Relaxed structures from a DFT study of Gd in place of Hf at the 180° domain wall on (110) in polar orthorhombic (Pca21) HfO2

They can include metastable forms and reference structures, such as a clean host or a free molecule. Learned potentials proposed many of the starting structures, and made any amorphous part.

The defect with the wall at one place (GdHf71O144, charge -1), relaxed in r2SCAN+rVV10:
216
Lattice="10.0866 0 0 5.0433 7.2485 0 -0.0003 -2.2164 32.4521" pbc="T T T"
O 2.186 2 0.082
O 7.228 2 0.081
Hf 7.614 3.916 0.716
Hf 12.658 3.916 0.717
Hf 2.367 0.134 0.841
Hf 7.41 0.135 0.84
O 4.527 2.909 1.039
O 9.57 2.908 1.04
O 6.257 5.586 1.026
O 11.3 5.587 1.027
O 8.774 5.633 1.13
O 13.817 5.633 1.129
O 3.699 0.579 2.449
O 8.742 0.579 2.449
O 6.944 3.275 2.526
O 11.987 3.275 2.526
O 1.182 0.599 2.631
O 6.226 0.599 2.631
Hf 4.988 6.063 2.743
Hf 10.031 6.063 2.743
Hf 5.015 2.301 2.895
Hf 10.058 2.301 2.895
O 4.389 4.238 3.425
O 9.432 4.238 3.425
O 6.885 5.736 3.766
O 11.928 5.736 3.766
Hf 2.486 0.446 4.309
Hf 7.53 0.446 4.309
Hf 7.544 3.939 4.434
Hf 12.587 3.939 4.435
O 3.754 2.107 4.622
O 8.797 2.107 4.622
O 6.278 2.22 4.698
O 11.321 2.22 4.698
O 9.372 6.656 4.652
O 14.415 6.656 4.652
O 1.809 -0.139 6.142
O 6.852 -0.138 6.142
O 3.759 4.297 6.095
O 8.802 4.297 6.095
O 6.278 4.411 6.171
O 11.321 4.41 6.171
Hf 5.024 2.579 6.36
Hf 10.067 2.579 6.361
Hf 5.011 6.071 6.484
Hf 10.054 6.071 6.484
O 4.367 0.782 7.027
O 9.41 0.782 7.028
O 6.915 2.28 7.369
O 11.958 2.28 7.368
Hf 7.542 4.216 7.899
Hf 12.585 4.216 7.9
Hf 2.473 0.454 8.051
Hf 7.516 0.454 8.051
O 8.753 5.918 8.162
O 13.797 5.918 8.162
O 4.429 3.244 8.268
O 9.472 3.243 8.269
O 6.226 5.938 8.345
O 11.27 5.938 8.344
O 1.219 0.884 9.665
O 6.262 0.884 9.664
O 3.745 0.932 9.766
O 8.788 0.932 9.767
O 7.06 3.611 9.755
O 12.103 3.609 9.755
Hf 9.941 6.382 9.953
Hf 14.984 6.383 9.954
Hf 5.104 2.602 10.077
Hf 10.147 2.601 10.078
O 4.717 4.517 10.711
O 9.763 4.517 10.713
O 7.892 6.108 10.847
O 12.932 6.108 10.845
Hf 2.46 0.772 11.507
Hf 7.501 0.772 11.507
Hf 7.71 4.243 11.629
Hf 12.751 4.243 11.629
O 0.508 -0.235 11.809
O 5.549 -0.236 11.809
O 3.816 2.446 11.797
O 8.86 2.446 11.799
O 6.343 2.495 11.893
O 11.386 2.494 11.897
O 6.378 4.687 13.213
O 11.42 4.686 13.219
O 3.142 0.133 13.296
O 8.192 0.129 13.29
O 8.895 4.706 13.404
O 13.938 4.704 13.4
Hf 5.094 2.919 13.534
Hf 10.137 2.921 13.535
Hf 5.069 -0.843 13.681
Hf 10.117 -0.847 13.68
O 5.711 1.09 14.173
O 10.744 1.091 14.19
O 3.204 2.584 14.534
O 8.248 2.592 14.535
Hf 7.598 4.55 15.105
Hf 12.648 4.543 15.103
Hf 2.546 0.794 15.229
Hf 7.602 0.796 15.215
O 1.297 -1.034 15.391
O 6.344 -1.033 15.393
O 5.745 3.526 15.417
O 10.806 3.506 15.424
O 3.81 -0.915 15.47
O 8.862 -0.926 15.472
O 6.35 1.21 16.813
O 11.379 1.139 16.876
O 8.288 3.98 16.911
O 13.326 3.958 16.908
O 3.818 1.253 16.971
O 8.868 1.253 16.963
Hf 5.098 -0.551 17.136
Hf 10.116 -0.577 17.152
Hf 5.09 2.925 17.278
Hf 10.126 2.931 17.279
O 5.766 4.874 17.771
O 10.804 4.876 17.788
O 3.28 -0.882 18.245
O 8.286 -0.894 18.187
Hf 2.54 1.062 18.714
Hf 7.615 1.066 18.7
O 5.82 0.108 18.923
Hf 7.6 4.555 18.868
Hf 12.645 4.551 18.858
O 11.377 2.724 18.973
O 6.354 2.76 18.985
O 10.77 0.03 19.058
O 3.826 2.847 19.102
O 8.873 2.84 19.084
O 8.253 0.493 20.546
O 11.42 4.781 20.525
O 6.311 4.929 20.514
O 3.047 0.546 20.567
O 8.779 4.905 20.627
O 13.888 5.042 20.619
Gd 5.068 -0.557 20.849
Hf 5.07 3.215 20.791
Hf 10.088 3.177 20.79
Hf 10.112 -0.542 20.907
O 10.734 1.396 21.468
O 5.824 1.506 21.454
O 3.259 2.893 21.874
O 8.292 2.879 21.912
Hf 7.578 4.841 22.362
Hf 12.629 4.84 22.351
Hf 2.524 1.093 22.49
Hf 7.586 1.084 22.494
O 1.265 -0.733 22.644
O 8.864 -0.628 22.732
O 5.728 3.848 22.724
O 10.791 3.799 22.727
O 6.372 -0.741 22.766
O 3.745 -0.622 22.811
O 11.363 1.437 24.17
O 6.324 1.472 24.17
O 8.247 4.265 24.202
O 13.293 4.275 24.195
O 8.847 1.539 24.283
O 3.803 1.554 24.277
Hf 5.063 -0.27 24.394
Hf 10.1 -0.276 24.398
Hf 5.056 3.234 24.528
Hf 10.093 3.23 24.53
O 5.729 5.18 25.073
O 10.743 5.167 25.095
O 3.211 -0.573 25.502
O 8.254 -0.577 25.476
Hf 2.537 1.367 25.975
Hf 7.577 1.372 25.976
Hf 7.578 4.87 26.1
Hf 12.61 4.869 26.094
O 5.747 0.324 26.345
O 10.782 0.324 26.347
O 6.306 3.043 26.274
O 11.351 3.034 26.269
O 8.827 3.144 26.377
O 3.785 3.152 26.37
O 3.221 0.797 27.831
O 8.26 0.791 27.828
O 6.317 5.216 27.776
O 11.36 5.213 27.777
O 8.841 5.333 27.861
O 13.882 5.335 27.853
Hf 5.045 3.505 28.016
Hf 10.09 3.503 28.017
Hf 5.057 -0.249 28.147
Hf 10.1 -0.25 28.148
O 5.708 1.715 28.709
O 10.751 1.714 28.71
O 8.208 3.208 29.059
O 13.251 3.209 29.058
Hf 7.572 5.143 29.566
Hf 12.615 5.143 29.565
Hf 2.553 1.382 29.715
Hf 7.596 1.382 29.713
O 1.312 -0.404 29.844
O 6.354 -0.405 29.843
O 5.645 4.168 29.947
O 10.69 4.166 29.948
O 3.836 -0.386 30.034
O 8.879 -0.387 30.033
O 3.806 1.808 31.35
O 8.849 1.808 31.35
O 6.322 1.855 31.449
O 11.365 1.854 31.45
O 8.055 4.532 31.436
O 13.098 4.532 31.436
Hf 5.171 0.057 31.618
Hf 10.214 0.057 31.618
Hf 4.967 3.528 31.738
Hf 10.01 3.528 31.739
O 0.311 -1.807 32.399
O 5.354 -1.807 32.399

The defect with the wall at one place (GdHf71O144, charge -1), relaxed in r2SCAN+rVV10:
216
Lattice="10.0866 0 0 5.0433 7.2485 0 -0.0003 -2.2164 32.4521" pbc="T T T"
O 2.24 2.009 0.045
O 7.288 2.009 0.043
Hf 7.675 3.922 0.705
Hf 12.716 3.922 0.706
Hf 2.422 0.144 0.827
Hf 7.468 0.145 0.827
O 4.581 2.915 1.008
O 9.627 2.913 1.007
O 6.316 5.595 0.997
O 11.36 5.596 0.995
O 8.833 5.645 1.092
O 13.877 5.643 1.095
O 3.754 0.588 2.411
O 8.799 0.587 2.417
O 6.984 3.278 2.488
O 12.034 3.283 2.495
O 1.237 0.607 2.602
O 6.282 0.606 2.598
Hf 5.038 6.07 2.733
Hf 10.082 6.069 2.732
Hf 5.059 2.302 2.879
Hf 10.107 2.307 2.879
O 4.432 4.241 3.389
O 9.465 4.24 3.372
O 6.928 5.741 3.734
O 11.972 5.734 3.732
Hf 7.571 0.444 4.301
Hf 2.534 0.45 4.303
Hf 7.573 3.946 4.415
Hf 12.63 3.944 4.427
O 3.792 2.116 4.589
O 8.832 2.117 4.591
O 9.431 6.676 4.615
O 14.456 6.656 4.623
O 6.314 2.224 4.67
O 11.366 2.234 4.668
O 8.826 4.36 6.011
O 1.845 -0.12 6.109
O 6.893 -0.141 6.106
O 3.797 4.288 6.075
O 6.308 4.403 6.162
O 11.358 4.402 6.169
Hf 10.079 2.598 6.334
Hf 5.059 2.572 6.351
Hf 5.05 6.08 6.477
Hf 10.086 6.074 6.476
O 4.367 0.775 6.97
O 9.415 0.777 6.986
O 6.89 2.256 7.386
O 11.898 2.267 7.442
Hf 7.56 4.215 7.899
Hf 12.636 4.213 7.912
Hf 2.532 0.455 8.066
Hf 7.574 0.452 8.056
O 9.358 3.258 8.122
O 8.821 5.91 8.184
O 13.884 5.874 8.171
O 4.406 3.18 8.257
O 6.303 5.989 8.282
O 11.349 5.996 8.3
O 8.799 0.683 9.724
O 3.822 0.831 9.713
O 6.925 3.643 9.744
O 1.354 0.807 9.826
O 6.331 0.943 9.817
O 12.129 3.696 9.766
Gd 10.107 2.593 10.048
Hf 5.088 6.328 9.989
Hf 10.106 6.366 9.989
Hf 5.063 2.607 10.106
O 4.443 4.546 10.666
O 9.352 4.657 10.654
O 6.884 6.03 11.11
O 11.916 6.044 11.072
Hf 7.59 0.742 11.55
Hf 2.555 0.743 11.56
Hf 7.59 4.235 11.693
Hf 12.652 4.244 11.689
O 3.825 2.418 11.843
O 9.428 -0.299 11.925
O 4.405 -0.249 11.923
O 6.313 2.523 11.93
O 8.805 2.41 11.964
O 11.432 2.528 12.01
O 1.886 0.167 13.4
O 6.927 0.177 13.394
O 8.852 4.622 13.369
O 13.9 4.587 13.368
O 6.329 4.689 13.482
O 11.373 4.704 13.476
Hf 5.077 2.874 13.596
Hf 10.113 2.88 13.592
Hf 5.077 -0.864 13.727
Hf 10.126 -0.869 13.73
O 4.404 1.082 14.272
O 9.477 1.069 14.294
O 6.923 2.573 14.673
O 11.965 2.577 14.7
Hf 7.6 4.522 15.174
Hf 12.639 4.517 15.174
Hf 2.555 0.772 15.298
Hf 7.61 0.771 15.292
O 3.827 -1.056 15.473
O 4.394 3.474 15.545
O 9.43 3.474 15.544
O 13.912 6.184 15.468
O 1.306 -0.955 15.575
O 6.348 -0.947 15.569
O 3.816 1.117 16.974
O 8.86 1.114 16.976
O 6.916 3.941 17.026
O 11.955 3.947 17.03
O 6.338 1.237 17.051
O 11.379 1.234 17.059
Hf 5.088 -0.593 17.214
Hf 10.13 -0.595 17.215
Hf 5.076 2.901 17.347
Hf 10.119 2.902 17.345
O 4.426 4.864 17.909
O 9.469 4.865 17.907
O 1.925 -0.891 18.257
O 6.969 -0.889 18.256
Hf 2.561 1.044 18.765
Hf 7.604 1.044 18.763
Hf 7.581 4.532 18.912
Hf 12.624 4.532 18.913
O 3.778 2.746 19.042
O 8.822 2.745 19.041
O 4.488 0.069 19.145
O 9.53 0.068 19.147
O 6.297 2.763 19.232
O 11.341 2.764 19.232
O 6.327 4.957 20.548
O 11.371 4.958 20.548
O 2.078 0.433 20.634
O 7.121 0.434 20.634
O 8.854 5.004 20.647
O 13.898 5.004 20.648
Hf 4.962 3.207 20.816
Hf 10.005 3.207 20.816
Hf 5.166 -0.57 20.936
Hf 10.209 -0.571 20.936
O 4.778 1.343 21.597
O 9.822 1.343 21.597
O 7.948 2.933 21.732
O 12.991 2.933 21.732
Hf 7.563 4.849 22.366
Hf 12.606 4.85 22.367
Hf 2.723 1.068 22.491
Hf 7.767 1.068 22.49
O 3.877 -0.729 22.677
O 8.92 -0.729 22.677
O 5.606 3.841 22.69
O 10.649 3.841 22.69
O 1.36 -0.682 22.78
O 6.403 -0.682 22.78
O 6.435 1.512 24.099
O 11.478 1.512 24.099
O 8.233 4.209 24.176
O 13.277 4.209 24.176
O 3.908 1.533 24.281
O 8.951 1.533 24.281
Hf 5.145 -0.252 24.393
Hf 10.189 -0.252 24.393
Hf 5.118 3.235 24.545
Hf 10.162 3.235 24.544
O 5.745 5.171 25.075
O 10.789 5.171 25.074
O 3.249 -0.579 25.416
O 8.292 -0.58 25.416
Hf 2.604 1.38 25.959
Hf 7.647 1.38 25.959
Hf 7.633 4.872 26.084
Hf 12.676 4.872 26.084
O 5.805 0.341 26.302
O 10.849 0.341 26.302
O 6.379 3.04 26.272
O 11.422 3.04 26.273
O 3.855 3.153 26.348
O 8.898 3.153 26.348
O 6.374 5.23 27.746
O 11.418 5.231 27.745
O 3.281 0.795 27.792
O 8.325 0.795 27.792
O 8.899 5.344 27.822
O 13.942 5.344 27.822
Hf 5.109 3.513 28.011
Hf 10.152 3.513 28.01
Hf 5.122 -0.244 28.134
Hf 10.165 -0.244 28.134
O 5.766 1.715 28.678
O 10.809 1.715 28.677
O 8.262 3.213 29.019
O 13.305 3.213 29.019
Hf 7.635 5.15 29.55
Hf 12.678 5.149 29.55
Hf 2.617 1.388 29.701
Hf 7.66 1.387 29.701
O 1.38 -0.397 29.812
O 6.423 -0.397 29.812
O 5.704 4.176 29.919
O 10.748 4.177 29.918
O 3.907 -0.377 29.995
O 8.95 -0.377 29.994
O 3.871 1.817 31.315
O 8.914 1.817 31.314
O 6.388 1.865 31.418
O 11.431 1.865 31.416
O 8.116 4.545 31.405
O 13.16 4.542 31.405
Hf 5.236 0.068 31.605
Hf 10.278 0.067 31.604
Hf 5.028 3.534 31.728
Hf 10.072 3.535 31.727
O 0.369 -1.799 32.363
O 5.416 -1.798 32.361

The defect with the wall at one place (GdHf71O144, charge -1), relaxed in r2SCAN+rVV10:
216
Lattice="10.0866 0 0 5.0433 7.2485 0 -0.0003 -2.2164 32.4521" pbc="T T T"
O 2.191 1.999 0.073
O 7.234 1.999 0.073
Hf 7.621 3.915 0.715
Hf 12.664 3.915 0.716
Hf 2.374 0.134 0.839
Hf 7.417 0.134 0.839
O 4.533 2.907 1.032
O 9.576 2.907 1.032
O 6.264 5.586 1.019
O 11.307 5.586 1.019
O 8.781 5.633 1.121
O 13.825 5.633 1.121
O 3.706 0.579 2.44
O 8.75 0.578 2.44
O 6.948 3.275 2.518
O 11.991 3.274 2.518
O 1.19 0.598 2.623
O 6.233 0.598 2.623
Hf 4.995 6.062 2.742
Hf 10.038 6.062 2.742
Hf 5.02 2.299 2.892
Hf 10.063 2.3 2.893
O 4.392 4.236 3.414
O 9.435 4.236 3.414
O 6.891 5.734 3.756
O 11.934 5.734 3.757
Hf 2.492 0.444 4.308
Hf 7.536 0.444 4.308
Hf 7.549 3.937 4.433
Hf 12.592 3.937 4.433
O 3.758 2.106 4.614
O 8.801 2.106 4.615
O 9.378 6.656 4.644
O 14.421 6.656 4.644
O 6.282 2.219 4.689
O 11.325 2.219 4.689
O 1.814 -0.139 6.135
O 6.857 -0.139 6.134
O 3.765 4.297 6.086
O 8.809 4.297 6.086
O 6.284 4.41 6.163
O 11.328 4.41 6.164
Hf 5.03 2.577 6.359
Hf 10.073 2.577 6.36
Hf 5.016 6.07 6.483
Hf 10.06 6.071 6.483
O 4.371 0.78 7.017
O 9.414 0.78 7.017
O 6.919 2.278 7.359
O 11.963 2.278 7.359
Hf 7.547 4.216 7.894
Hf 12.59 4.215 7.897
Hf 2.478 0.453 8.051
Hf 7.52 0.454 8.051
O 8.758 5.918 8.156
O 13.8 5.918 8.155
O 4.432 3.241 8.258
O 9.475 3.24 8.261
O 6.23 5.94 8.337
O 11.273 5.941 8.336
O 1.224 0.884 9.659
O 6.267 0.884 9.662
O 7.059 3.613 9.743
O 12.103 3.609 9.744
O 3.749 0.933 9.758
O 8.791 0.931 9.759
Hf 9.947 6.388 9.954
Hf 14.987 6.385 9.955
Hf 5.105 2.601 10.073
Hf 10.152 2.598 10.076
O 4.715 4.516 10.695
O 9.769 4.518 10.697
O 7.898 6.116 10.836
O 12.933 6.109 10.836
Hf 2.461 0.772 11.514
Hf 7.509 0.768 11.514
Hf 7.719 4.249 11.614
Hf 12.75 4.244 11.624
O 0.496 -0.217 11.806
O 5.554 -0.231 11.812
O 3.809 2.447 11.783
O 8.862 2.442 11.791
O 6.348 2.492 11.886
O 11.387 2.493 11.89
O 6.393 4.741 13.144
O 11.42 4.676 13.21
O 3.153 0.143 13.305
O 8.184 0.116 13.302
O 8.904 4.702 13.384
O 13.94 4.7 13.385
Hf 5.103 2.93 13.513
Hf 10.13 2.909 13.534
Hf 10.122 -0.852 13.685
Hf 5.072 -0.841 13.688
O 5.711 1.097 14.208
O 10.755 1.09 14.189
O 8.261 2.57 14.54
O 3.244 2.583 14.591
Hf 7.615 4.545 15.08
Hf 12.624 4.543 15.091
Hf 2.542 0.779 15.25
Hf 7.591 0.776 15.24
O 5.811 3.599 15.282
O 1.306 -1.021 15.395
O 10.768 3.513 15.422
O 11.371 6.192 15.386
O 3.82 -0.936 15.476
O 8.863 -0.932 15.493
O 6.375 1.014 16.913
O 11.351 1.163 16.901
O 8.244 3.959 16.92
O 13.127 4.012 16.941
O 3.733 1.134 17.006
O 8.843 1.267 16.998
Hf 5.045 -0.594 17.174
Hf 10.114 -0.557 17.174
Gd 5.07 2.919 17.224
Hf 10.112 2.932 17.286
O 10.726 4.866 17.849
O 5.816 4.976 17.841
O 3.243 -0.895 18.293
O 8.298 -0.883 18.255
Hf 2.536 1.068 18.743
Hf 7.587 1.066 18.732
Hf 7.583 4.559 18.873
Hf 12.61 4.566 18.868
O 11.351 2.74 19.026
O 5.746 0.023 19.109
O 10.77 0.075 19.107
O 6.371 2.732 19.145
O 8.864 2.847 19.108
O 3.746 2.853 19.186
O 6.324 4.946 20.547
O 11.362 4.91 20.545
O 3.205 0.491 20.584
O 8.25 0.5 20.578
O 8.848 5.012 20.666
O 13.89 5.026 20.66
Hf 5.065 3.202 20.772
Hf 10.102 3.197 20.776
Hf 5.05 -0.545 20.912
Hf 10.099 -0.54 20.909
O 5.705 1.391 21.477
O 10.777 1.404 21.456
O 3.219 2.896 21.885
O 8.262 2.891 21.859
Hf 7.577 4.846 22.355
Hf 12.624 4.84 22.354
Hf 2.535 1.098 22.484
Hf 7.567 1.097 22.478
O 6.311 -0.741 22.649
O 1.266 -0.732 22.654
O 5.751 3.79 22.72
O 10.787 3.79 22.721
O 3.788 -0.622 22.764
O 8.832 -0.614 22.757
O 6.324 1.435 24.169
O 11.367 1.438 24.168
O 8.261 4.274 24.192
O 13.309 4.281 24.195
O 3.802 1.551 24.272
O 8.842 1.553 24.265
Hf 5.058 -0.273 24.398
Hf 10.1 -0.271 24.397
Hf 5.057 3.229 24.526
Hf 10.1 3.228 24.527
O 5.733 5.178 25.059
O 10.776 5.177 25.06
O 3.216 -0.575 25.477
O 8.259 -0.573 25.476
Hf 2.537 1.368 25.975
Hf 7.581 1.368 25.973
Hf 7.579 4.867 26.094
Hf 12.623 4.868 26.096
O 5.744 0.321 26.343
O 10.786 0.323 26.341
O 6.312 3.04 26.26
O 11.356 3.041 26.262
O 3.789 3.147 26.368
O 8.832 3.146 26.368
O 3.223 0.792 27.823
O 8.266 0.792 27.822
O 6.319 5.212 27.766
O 11.362 5.213 27.767
O 8.842 5.333 27.849
O 13.885 5.334 27.848
Hf 5.049 3.502 28.016
Hf 10.092 3.502 28.016
Hf 5.061 -0.252 28.148
Hf 10.104 -0.251 28.148
O 5.714 1.713 28.701
O 10.757 1.713 28.701
O 8.211 3.207 29.049
O 13.254 3.207 29.049
Hf 7.576 5.141 29.563
Hf 12.619 5.141 29.564
Hf 2.558 1.38 29.714
Hf 7.602 1.38 29.713
O 1.318 -0.406 29.836
O 6.361 -0.406 29.836
O 5.649 4.167 29.94
O 10.693 4.167 29.941
O 3.842 -0.387 30.026
O 8.886 -0.387 30.026
O 3.813 1.808 31.341
O 8.856 1.808 31.341
O 6.329 1.854 31.442
O 11.373 1.854 31.442
O 8.06 4.532 31.428
O 13.104 4.531 31.429
Hf 5.178 0.057 31.617
Hf 10.221 0.057 31.617
Hf 4.974 3.527 31.738
Hf 10.017 3.527 31.738
O 0.317 -1.808 32.39
O 5.36 -1.808 32.39

The defect with the wall at one place (GdHf71O144, charge -1), relaxed in r2SCAN+rVV10:
216
Lattice="10.0866 0 0 5.0433 7.2485 0 -0.0003 -2.2164 32.4521" pbc="T T T"
O 2.193 2.001 0.074
O 7.236 2.001 0.073
Hf 7.622 3.915 0.717
Hf 12.666 3.915 0.718
Hf 2.375 0.135 0.839
Hf 7.419 0.135 0.839
O 4.536 2.91 1.033
O 9.579 2.909 1.033
O 6.266 5.587 1.019
O 11.309 5.587 1.019
O 8.783 5.633 1.121
O 13.826 5.633 1.121
O 3.71 0.58 2.436
O 8.753 0.58 2.436
O 6.949 3.274 2.521
O 11.992 3.274 2.521
O 1.191 0.599 2.625
O 6.234 0.598 2.625
Hf 4.995 6.062 2.742
Hf 10.038 6.062 2.742
Hf 5.021 2.301 2.893
Hf 10.065 2.301 2.893
O 4.388 4.235 3.416
O 9.431 4.235 3.416
O 6.885 5.729 3.76
O 11.927 5.729 3.761
Hf 2.493 0.445 4.307
Hf 7.537 0.445 4.307
Hf 7.549 3.939 4.437
Hf 12.592 3.939 4.439
O 3.756 2.107 4.613
O 8.8 2.107 4.614
O 9.374 6.649 4.639
O 14.417 6.65 4.638
O 6.279 2.227 4.694
O 11.322 2.228 4.695
O 1.813 -0.13 6.117
O 6.857 -0.131 6.119
O 3.761 4.295 6.097
O 8.805 4.295 6.098
O 6.283 4.401 6.193
O 11.326 4.402 6.198
Hf 5.019 2.575 6.36
Hf 10.063 2.575 6.362
Hf 5.016 6.073 6.482
Hf 10.061 6.074 6.483
O 4.345 0.768 6.987
O 9.389 0.768 6.988
O 6.871 2.268 7.396
O 11.916 2.269 7.396
Hf 7.54 4.214 7.922
Hf 12.584 4.214 7.929
Hf 2.496 0.462 8.053
Hf 7.541 0.462 8.054
O 8.801 5.888 8.196
O 13.843 5.889 8.195
O 4.339 3.171 8.271
O 9.38 3.169 8.275
O 6.276 5.994 8.284
O 11.32 5.996 8.293
O 3.768 0.816 9.692
O 8.809 0.808 9.699
O 6.853 3.639 9.745
O 1.242 0.94 9.774
O 6.288 0.934 9.78
O 11.897 3.639 9.751
Hf 5.037 6.346 9.977
Hf 10.075 6.354 9.977
Hf 5.017 2.592 10.1
Hf 10.064 2.59 10.104
O 4.363 4.557 10.619
O 9.421 4.558 10.625
O 6.944 6.061 10.933
O 11.962 6.052 10.971
Hf 2.503 0.736 11.52
Hf 7.552 0.732 11.523
Hf 7.529 4.232 11.648
Hf 12.556 4.226 11.67
O 3.707 2.446 11.758
O 8.757 2.441 11.769
O 4.441 -0.226 11.88
O 9.493 -0.233 11.878
O 6.236 2.456 11.949
O 11.271 2.46 11.959
O 6.276 4.699 13.199
O 11.292 4.651 13.275
O 2.03 0.129 13.363
O 7.067 0.113 13.37
O 8.787 4.696 13.375
O 13.823 4.71 13.356
Hf 4.906 2.916 13.551
Hf 9.932 2.898 13.578
Hf 0.06 -0.89 13.708
Hf 5.095 -0.876 13.707
O 9.759 1.03 14.326
O 4.747 1.056 14.352
O 2.847 2.626 14.467
O 7.878 2.618 14.473
Hf 7.492 4.54 15.113
Hf 12.529 4.536 15.119
Hf 7.706 0.739 15.255
Hf 2.654 0.764 15.267
O 5.545 3.692 15.296
O 3.806 -1.04 15.418
O 8.853 -1.046 15.441
O 10.553 3.539 15.432
O 1.299 -0.955 15.515
O 6.318 -1.019 15.506
O 6.426 1.072 16.871
O 11.401 1.22 16.863
O 8.127 3.891 16.934
O 13.028 3.918 16.948
O 3.785 1.118 17.031
O 8.891 1.24 17.035
Hf 5.069 -0.579 17.169
Hf 10.136 -0.547 17.176
Gd 5.085 2.922 17.268
Hf 10.108 2.932 17.316
O 10.671 4.863 17.889
O 5.767 4.978 17.903
O 8.268 -0.897 18.219
O 3.216 -0.899 18.261
Hf 2.544 1.076 18.739
Hf 7.595 1.071 18.73
Hf 7.577 4.564 18.879
Hf 12.6 4.562 18.868
O 5.744 0.039 19.087
O 10.769 0.094 19.092
O 11.354 2.736 19.059
O 8.864 2.848 19.117
O 6.381 2.727 19.184
O 3.749 2.854 19.195
O 11.365 4.924 20.548
O 3.203 0.487 20.578
O 8.248 0.493 20.572
O 6.326 4.959 20.559
O 8.851 5.017 20.665
O 13.892 5.031 20.658
Hf 5.068 3.21 20.782
Hf 10.105 3.203 20.782
Hf 5.055 -0.539 20.908
Hf 10.105 -0.536 20.908
O 5.7 1.389 21.482
O 10.773 1.402 21.462
O 3.218 2.898 21.887
O 8.262 2.893 21.86
Hf 12.629 4.846 22.354
Hf 7.582 4.851 22.356
Hf 2.538 1.1 22.484
Hf 7.57 1.099 22.477
O 6.315 -0.738 22.65
O 1.271 -0.729 22.659
O 5.756 3.792 22.724
O 10.791 3.794 22.723
O 3.794 -0.619 22.759
O 8.838 -0.611 22.753
O 6.329 1.438 24.169
O 11.372 1.442 24.168
O 8.266 4.277 24.194
O 13.313 4.285 24.195
O 3.805 1.553 24.272
O 8.847 1.555 24.265
Hf 5.062 -0.27 24.398
Hf 10.105 -0.267 24.397
Hf 5.06 3.231 24.529
Hf 10.104 3.231 24.528
O 5.736 5.18 25.061
O 10.78 5.18 25.061
O 3.219 -0.572 25.476
O 8.262 -0.57 25.475
Hf 2.541 1.371 25.976
Hf 7.585 1.371 25.973
Hf 7.582 4.87 26.095
Hf 12.626 4.871 26.096
O 5.747 0.324 26.342
O 10.789 0.326 26.342
O 6.315 3.042 26.261
O 11.36 3.043 26.263
O 3.792 3.149 26.369
O 8.836 3.147 26.369
O 3.226 0.793 27.823
O 8.269 0.794 27.823
O 6.322 5.215 27.767
O 11.365 5.215 27.768
O 8.845 5.336 27.849
O 13.888 5.336 27.849
Hf 5.052 3.505 28.017
Hf 10.096 3.505 28.017
Hf 5.064 -0.25 28.148
Hf 10.107 -0.249 28.148
O 5.716 1.715 28.701
O 10.76 1.715 28.701
O 8.214 3.209 29.049
O 13.257 3.209 29.049
Hf 7.579 5.143 29.564
Hf 12.622 5.143 29.564
Hf 2.561 1.382 29.714
Hf 7.604 1.382 29.714
O 1.32 -0.404 29.836
O 6.364 -0.404 29.837
O 5.652 4.168 29.941
O 10.696 4.168 29.941
O 3.845 -0.386 30.026
O 8.889 -0.385 30.026
O 3.815 1.809 31.342
O 8.858 1.809 31.342
O 6.332 1.855 31.442
O 11.375 1.855 31.442
O 8.063 4.534 31.429
O 13.107 4.534 31.429
Hf 5.18 0.058 31.617
Hf 10.223 0.058 31.617
Hf 4.976 3.528 31.738
Hf 10.019 3.528 31.738
O 0.32 -1.807 32.389
O 5.363 -1.807 32.389
